{"compound": "electron-impact cracking of ZnF(OH) gas to Zn(OH)⁺ + F + 2e⁻", "method": "B2GP-PLYP-D3(BJ)//ωB97X-D3(BJ)", "remark": "not checked against measurements", "thermochemical reaction threshold ΔE(0 K) [eV]": 13.88}
{"compound": "hydroxylated α-cristobalite SiO2(101) (4.9 OH/nm², single silanols)", "system": "etch step (*O)3Si(CH3) + H(g) → (*O)3Si(CH2•) + H2(g) (H• taking H), supercell cross-section 1.63 nm²", "method": "rev-vdW-DF2//r²SCAN+rVV10", "remark": "not checked against measurements", "reactant adsorption energy (negative if bound) [eV]": -0.09, "ΔE_rxn with reactants and products at infinite separation [eV]": -0.10, "adsorbed product complex energy with respect to the isolated reactants [eV]": -0.17, "E_des of the gaseous product [eV]": 0.06}
{"compound": "ZrO2 in the monoclinic P21/c phase, La substituting on 6.25% of cation sites and F on 3.12% of anion sites", "system": "fully relaxed, single Zr30La2O62F2 SQS", "method": "r²SCAN+rVV10", "La effective coordination number": 6.7, "d_mean(La), bond length [Å]": 2.366, "Zr effective coordination number": 6.7, "d_mean(Zr), bond length [Å]": 2.145, "O effective coordination number": 3.4, "d_mean(O), bond length [Å]": 2.150}
{"compound": "the gas-phase reaction Hf(CH3)2Cp2 + C6H5OH → Hf(OC6H5)(CH3)2Cp + CpH", "system": "second reactant: a molecular model of a phenolic hydroxyl; surface modeled: an oxidised carbon mask, or a resist", "method": "PW6B95-D3(BJ)//ωB97X-D3(BJ)", "remark": "not checked against measurements", "heat of reaction ΔH at 298 K [kJ mol⁻¹]": 16.3}
{"compound": "reaction between Si(CH3)2(NH2)(NHSiH3) and H3PO4 in aqueous solution giving Si(CH3)2(NH2)(OP(O)(OH)2) and SiH3(NH2)", "system": "in pure water, 1 M undissociated molecules, continuum solvation only", "method": "ωB97M-V/C-PCM//B3LYP-D4", "remark": "checked against only a few measurements", "ΔG of reaction (25 °C) [kJ mol⁻¹]": -65.0}
{"compound": "Ba2Bi3", "space_group": "Immm", "system": "relaxed using the r2SCAN functional, a the shortest axis and c the longest", "method": "r²SCAN + SOC", "remark": "without dispersion, so weakly bound layers or chains may lie too far apart", "v_F (Fermi-surface average) [×10⁵ m/s]": 6.85}
{"compound": "GaAs", "system": "Cu in an interstitial position, most favourable atomic arrangement for each defect charge", "method": "DFT-HSE06", "ΔE_form at ε_vol = -1.5% (hydrostatic), q = +1, E_F at VBM [meV]": 68, "ΔE_form at ε_vol = +1.5% (hydrostatic), q = +1, E_F at VBM [meV]": -64, "formation energy at -2% (001) biaxial strain relative to the unstrained crystal, charge state +1, Fermi level at the valence band maximum [meV]": 185, "formation energy at +2% (001) biaxial strain relative to the unstrained crystal, charge state +1, Fermi level at the valence band maximum [meV]": 38, "ΔE^f (q = +1, E_F = E_v, σ ∥ [110], ε = -1%) [meV]": 84, "ΔE^f (q = +1, E_F = E_v, σ ∥ [110], ε = +1%) [meV]": 9}
{"compound": "monoclinic (P21/c) ZrO2 with Sn on 12.5% of the cation sites", "system": "stress-free, one quasi-random Zr28Sn4O64 cell", "method": "HSE06 on r²SCAN+rVV10 geometries", "remark": "not checked against measurements", "theoretical energy gap (counting any defect levels) [eV]": 5.0}
{"compound": "otherwise H-covered 2×1 Ge(001) under an in-plane strain of −3.0%", "system": "reaction Cl* + H* → HCl(g) (recombinative desorption; both atoms leave one Ge atom) with both atoms from the first of two neighbouring top atoms that aren't dimerised (GeH-Cl and GeH-H), periodic surface cell, 2.41 nm²", "method": "transition-state theory on r²SCAN+rVV10", "remark": "this method missed its lab check on barriers", "log k (base 10, s⁻¹), 300 °C": -1.9, "log k (base 10, s⁻¹), 400 °C": 0.4, "log k (base 10, s⁻¹), 500 °C": 2.2}
{"compound": "bare NiSi (010) substrate (Pnma axes, b < a, c)", "system": "O atom (bonded to C, and to Si of the surface; O-C 1.30 Å, O-surface Si 1.81 Å) of intact adsorbed W(CO)6, adsorbed at an areal density of 0.89/nm²", "method": "PBEsol ΔSCF on r²SCAN+rVV10 geometries", "remark": "its lab check passed, but had no case like this; the thin slab distorts; the surface is metastable, as it has a lower form; a bond of the surface opens", "oxygen 1s electron binding energy below the Fermi level after calibration against a single experimental peak [eV]": 531.93}
{"compound": "monoclinic HfO2", "space_group": "P2_1/c", "system": "Ru in an interstitial position, spin magnetic moments of 2 and 1 μB in charge states +4 and +3, respectively", "method": "DD-r²SCAN", "remark": "an unsure charge correction; such values missed their lab check", "vertical emission energy for radiative electron capture at charge state +4 [eV]": 4.20, "E_abs for electron photoemission to the conduction band from q = +3 (vertical) [eV]": 6.14}
{"compound": "bare W(110)", "system": "C atom (in C2H6N; bonded to 3 H and N; one of 2 alike) of the adsorbed product of the step SiMe3* → SiMe2* + Me* (earlier: SiMe3(NMe2) dissociates at its bond to NMe2), coverage 0.88 per nm²", "method": "RPBE ΔSCF on r²SCAN+rVV10 geometries", "remark": "not checked against measurements; the product may have lower forms", "C 1s BE shift from C attached to 3 H and one N in TMSDMA vapor, after addition of the adsorbate-free substrate's work function [eV]": -1.08}
{"compound": "Ga2O3(010) (β phase, bare surface)", "system": "ligand transfer O* + SOCl2 → O-SOCl* + Cl*, which hands Cl to a top Ga atom (originally bonded to 3 O), 1.37 nm^2 surface supercell", "method": "HSE06-D3(BJ)//r²SCAN+rVV10", "remark": "not checked against measurements; the surface is metastable, as it has a lower form", "adsorption energy before reaction (negative if bound) [eV]": -1.25, "ΔE from the separated reactants to the product [eV]": -3.29, "product energy relative to the isolated reactants, at the most favourable site found [eV]": -3.79}
{"compound": "direct dissociation of CN* to adsorbed C and adsorbed N over Mo(110)", "method": "harmonic transition-state theory on RPBE//rev-vdW-DF2", "log10 of the rate constant of the forward reaction in s⁻¹ at 200 °C": -1.4, "log10 of the rate constant of the forward reaction in s⁻¹ at 300 °C": 1.2, "log10 of the rate constant of the forward reaction in s⁻¹ at 400 °C": 3.0, "log10 of the backward rate constant in site⁻¹ s⁻¹ at 300 °C and unit coverages": -3.0}
{"compound": "bare, unpassivated (110) NiAl", "system": "surface Ni atom (bonded to 6 Al and 4 Ni, and to O of the adsorbate; 0.2 Å below the adsorbate-free surface's top heavy atom; one of 2 alike) beside reacted H2O2 (split into 2 × OH (on Al and Ni)), adsorbed at an areal density of 1.08/nm²", "method": "r²SCAN+rVV10", "remark": "other products may be lower", "minimum bond distance r_min(Ni–Al) [Å]": 2.37, "longest Ni–Al bond [Å]": 2.67, "smallest bond length d(Ni–Ni) [Å]": 2.67, "longest Ni–Ni bond length [Å]": 2.91, "Ni–O bond length to the adsorbate [Å]": 2.12}
{"compound": "TiCl4 adsorbed on single-layer MoS2 without a substrate", "system": "undissociated, 0.72 molecules/nm²", "method": "RPBE-D3//r²SCAN+rVV10", "remark": "not checked against measurements", "energy of adsorption, negative when adsorption is favorable [eV]": -0.48}
{"compound": "the second transition state in the aqueous cleavage of the Si-N bond of Si(NH2)3-N(SiH3)2 (a cluster model of silicon nitride) by H2F3⁻", "system": "3 further explicit waters, etchant at 1 mol/L, associative path; at this point: H transfer", "method": "B3LYP-D4/C-PCM", "length of the Si–N bond to the leaving group [Å]": 1.841, "imaginary frequency magnitude [cm⁻¹]": 445}
{"compound": "Si", "system": "O in an interstitial position next to Te on a lattice site, charge +2, C1 but nearly Cs symmetry, atom: the defect's O, with 2 Si as neighbours", "method": "DFT-r2SCAN", "Si–O–Si bond angle [deg]": 163}
{"compound": "3C-SiC", "space_group": "F-43m", "system": "Li substituting for Si, neutral defect with 3 unpaired electrons", "method": "DFT-r2SCAN", "Li displacement from the ideal lattice site [Å]": 0.01}
{"compound": "AlH(CH3)2Cl* on Al-terminated RuAl(100)", "method": "RPBE//rev-vdW-DF2", "remark": "the same calculation in rev-vdW-DF2 missed its lab check", "formation energy (reference phases: Al(s), CH4(g), HCl(g), H2(g)) [eV]": -0.99}
{"compound": "the gas-phase dissociative ionization e⁻ + RhOI2 → RhOI + I⁺ + 2 e⁻", "method": "CCSD(T)//ωB97X-D3(BJ)", "remark": "not checked against measurements; some of this molecule's thresholds have a large triples correction; includes a large, rough spin-orbit shift", "thermochemical reaction threshold ΔE(0 K) [eV]": 12.28}
{"compound": "dissociation of adsorbed TiF3 into adsorbed TiF2 and F on the N/Ti-terminated TiN(100) surface", "method": "harmonic transition-state theory on rev-vdW-DF2", "remark": "this method missed its lab check on barriers", "log10 of the rate constant of the forward reaction in s⁻¹ at 200 °C": -2.2, "log10 of the rate constant of the forward reaction in s⁻¹ at 300 °C": 0.4, "log10 of the rate constant of the forward reaction in s⁻¹ at 400 °C": 2.2, "log10 of the backward rate constant in site⁻¹ s⁻¹ at 300 °C and unit coverages": 5.0}
{"compound": "HfSiO4", "space_group": "I4_1/amd", "system": "H in an interstitial position next to N substituting for O, charge -1, spin 1/2, about C1 symmetry, nucleus: Si with 4 O at 1.61 to 1.63 Å, 3.68 Å from the atom with the most spin", "method": "DFT-HSE06", "remark": "this charge is never the stable one", "spin-up minus spin-down electron count in the atom's Voronoi cell [electrons]": 0.009, "net p-electron spin within the atom's projector augmented-wave sphere [electrons]": 0.003, "d contribution to the site's PAW-sphere spin magnetisation [electrons]": 0.002}
{"compound": "amorphous In-Ga-Zn oxide (In:Ga:Zn = 2:3:1)", "system": "Zn atom (neighbours O at 1.93, 2.02, 2.04, 2.05 and 2.28 Å; nearest metal Ga at 2.67 Å; 5.21 Å from the defect) at an O vacancy holding one H (charge 0; as H on metal; the missing O was bonded to 1 In, 1 Ga and 1 Zn; nearest metals In at 1.9 Å, Zn at 2.1 Å, Ga at 2.3 Å, In at 3.3 Å and In at 3.4 Å)", "method": "HSE06 on r²SCAN geometries", "remark": "a learned potential made the glass; it may ionize in a larger cell; this form is never the stable one in HSE06", "s-projected atomic spin population (PAW sphere) [electrons]": 0.003, "α minus β p-electron population in the atom's PAW sphere [electrons]": 0.003, "net spin of d character in the atom's projector augmented-wave sphere [electrons]": 0.001}